Computed values

HSE06 + spin-orbit coupling gives CuCoZrS4 (Imma) a undoped conductivity over relaxation time (a, 600 K) of 0.0019 ×10¹⁸ per Ω m s, a undoped conductivity over relaxation time (a, 900 K) of 0.063 ×10¹⁸ per Ω m s, a undoped conductivity over relaxation time (b, 600 K) of 0.0015 ×10¹⁸ per Ω m s, a undoped conductivity over relaxation time (b, 900 K) of 0.048 ×10¹⁸ per Ω m s, a undoped conductivity over relaxation time (c, 600 K) of 0.00061 ×10¹⁸ per Ω m s and a undoped conductivity over relaxation time (c, 900 K) of 0.024 ×10¹⁸ per Ω m s.

r2SCAN + spin-orbit coupling predicts that BaCuSF (P4/nmm) has a undoped conductivity over relaxation time (900 K) of 0.00010 ×10¹⁸ per Ω m s.

HSE06 + spin-orbit coupling predicts that CuIn2AsS2 (I-4m2) has a undoped conductivity over relaxation time (a, 600 K) of 0.011 ×10¹⁸ per Ω m s, a undoped conductivity over relaxation time (a, 900 K) of 0.15 ×10¹⁸ per Ω m s, a undoped conductivity over relaxation time (c, 600 K) of 0.012 ×10¹⁸ per Ω m s and a undoped conductivity over relaxation time (c, 900 K) of 0.17 ×10¹⁸ per Ω m s.

HSE06 hybrid DFT gives SmIr3B2 (P6/mmm) a undoped conductivity over relaxation time (a, 300 K) of 270 ×10¹⁸ per Ω m s, a undoped conductivity over relaxation time (a, 600 K) of 270 ×10¹⁸ per Ω m s, a undoped conductivity over relaxation time (a, 900 K) of 260 ×10¹⁸ per Ω m s, a undoped conductivity over relaxation time (c, 300 K) of 530 ×10¹⁸ per Ω m s, a undoped conductivity over relaxation time (c, 600 K) of 540 ×10¹⁸ per Ω m s and a undoped conductivity over relaxation time (c, 900 K) of 550 ×10¹⁸ per Ω m s.

r2SCAN + spin-orbit coupling predicts that In2MoO6 (P42/mnm) (remark: The undoped crystal's own electrons and holes change the coefficient by 10 μV/K or more up to 10¹⁸ per cm³ at 900 K, and the second set's often at heavier doping and lower temperature too. Those values hang on the gap, and on giving electrons and holes the same relaxation time. r2SCAN usually makes a gap too narrow. HSE06 gives these bands a gap of 2.32 eV) has a undoped conductivity over relaxation time (600 K) of 1.2e-05 ×10¹⁸ per Ω m s.

HSE06 + spin-orbit coupling predicts that SrYAgTe2Se (Cmcm) has a undoped conductivity over relaxation time (a, 600 K) of 9.1e-06 ×10¹⁸ per Ω m s, a undoped conductivity over relaxation time (b, 600 K) of 5.5e-06 ×10¹⁸ per Ω m s and a undoped conductivity over relaxation time (c, 600 K) of 2.7e-06 ×10¹⁸ per Ω m s.

HSE06 + spin-orbit coupling gives anti-K2NiF4-type Ca4Sb2O a undoped conductivity over relaxation time (a, 600 K) of 8.7e-06 ×10¹⁸ per Ω m s and a undoped conductivity over relaxation time (c, 600 K) of 3.4e-06 ×10¹⁸ per Ω m s.

r2SCAN + spin-orbit coupling gives CaRh2O4 (Pnma) (remark: The undoped crystal's own electrons and holes change the coefficient by 10 μV/K or more up to 10¹⁹ per cm³ at 900 K, and the second set's often at heavier doping and lower temperature too. Those values, of which some even have their sign reversed, hang on the gap, and on giving electrons and holes the same relaxation time. r2SCAN usually makes a gap too narrow. HSE06 gives these bands a gap of 2.76 eV; The holes are so heavy that they may hop rather than move in bands, which the calculation assumes) a undoped conductivity over relaxation time (a, 600 K) of 7.4e-05 ×10¹⁸ per Ω m s, a undoped conductivity over relaxation time (b, 600 K) of 7.4e-05 ×10¹⁸ per Ω m s and a undoped conductivity over relaxation time (c, 600 K) of 7.5e-05 ×10¹⁸ per Ω m s.

HSE06 + spin-orbit coupling predicts that BaAgVS4 (P21/m) has a undoped conductivity over relaxation time (best conducting, 900 K) of 0.00014 ×10¹⁸ per Ω m s, a undoped conductivity over relaxation time (second, 900 K) of 0.00011 ×10¹⁸ per Ω m s and a undoped conductivity over relaxation time (third, 900 K) of 8.2e-05 ×10¹⁸ per Ω m s.

r2SCAN + spin-orbit coupling gives alpha-FeP4 (remark: The undoped crystal's own electrons and holes change the coefficient by 10 μV/K or more up to 10¹⁸ per cm³ at 900 K, and the second set's often at heavier doping and lower temperature too. Those values hang on the gap, and on giving electrons and holes the same relaxation time. r2SCAN usually makes a gap too narrow) a undoped conductivity over relaxation time (600 K) of 6.6e-05 ×10¹⁸ per Ω m s and a undoped conductivity over relaxation time (900 K) of 0.0061 ×10¹⁸ per Ω m s.

HSE06 + spin-orbit coupling predicts that Ag3InGa2Se6 (I-4) has a undoped conductivity over relaxation time (a, 600 K) of 2.7e-05 ×10¹⁸ per Ω m s and a undoped conductivity over relaxation time (c, 600 K) of 2.9e-05 ×10¹⁸ per Ω m s.

r2SCAN + spin-orbit coupling gives K5AuAs2 (P63/mmc) (remark: The undoped crystal's own electrons and holes change the coefficient by 10 μV/K or more up to 10¹⁸ per cm³ at 600 K and up to 10¹⁹ at 900 K, and the second set's often at heavier doping and lower temperature too. Those values, of which some even have their sign reversed, hang on the gap, and on giving electrons and holes the same relaxation time. r2SCAN usually makes a gap too narrow. HSE06 gives these bands a gap of 1.00 eV) a undoped conductivity over relaxation time (a, 600 K) of 0.0077 ×10¹⁸ per Ω m s, a undoped conductivity over relaxation time (a, 900 K) of 0.14 ×10¹⁸ per Ω m s, a undoped conductivity over relaxation time (c, 600 K) of 0.013 ×10¹⁸ per Ω m s and a undoped conductivity over relaxation time (c, 900 K) of 0.23 ×10¹⁸ per Ω m s.

r2SCAN + spin-orbit coupling gives LiBaP (P63/mmc) a undoped conductivity over relaxation time (600 K) of 2.1e-05 ×10¹⁸ per Ω m s.

HSE06 + spin-orbit coupling predicts that Ca3Ge2P4 (P21/c) has a undoped conductivity over relaxation time (600 K) of 9.9e-06 ×10¹⁸ per Ω m s.

HSE06 + spin-orbit coupling gives vacancy-ordered double perovskite Rb2PdBr6 a undoped conductivity over relaxation time (600 K) of 9e-05 ×10¹⁸ per Ω m s and a undoped conductivity over relaxation time (900 K) of 0.0085 ×10¹⁸ per Ω m s.

r2SCAN + spin-orbit coupling predicts that K2PtAs2 (Cmcm) (remark: The undoped crystal's own electrons and holes change the coefficient by 10 μV/K or more up to 10¹⁸ per cm³ at 300 K, up to 10²⁰ at 600 K and up to 10²⁰ at 900 K, and the second set's often at heavier doping and lower temperature too. Those values, of which some even have their sign reversed, hang on the gap, and on giving electrons and holes the same relaxation time. r2SCAN usually makes a gap too narrow) has a undoped conductivity over relaxation time (c, 300 K) of 0.041 ×10¹⁸ per Ω m s.